Computed values

We ran r2SCAN meta-GGA on Ga4Sb3As (space group I-42m) and found that its Frohlich parameter (hole) is 0.069 and its Fröhlich coupling constant αe is 0.023.

When Ir₂S₃ (iridium(III) sulfide) (space group Pbcn) is calculated with r2SCAN meta-GGA (remark: without LO-TO splitting), the ω_max(Γ) is 471 cm-1.